{"formula": "SnPtS2Se2", "sg": "No. 6", "xc": "PBE+D3(BJ)", "lowest zone-center optical phonon frequency (negative if imaginary) [1/cm]": 91.70}
{"formula": "InGa2AlSb4", "sg": "No. 156", "xc": "PET-MAD-S 1.6+D3(BJ) (machine-learned potential)", "lowest zone-center optical phonon frequency (negative if imaginary) [1/cm]": 32.12}
{"formula": "TiMoAl6", "sg": "C2/m", "xc": "PET-OMAD-S (machine-learned potential)", "lowest zone-center optical phonon frequency (negative if imaginary) [1/cm]": 163.5}
{"formula": "In3PAs2", "sg": "No. 5", "xc": "SevenNet-l3i5+D3(BJ) (machine-learned potential)", "lowest zone-center optical phonon frequency (negative if imaginary) [1/cm]": 52.98}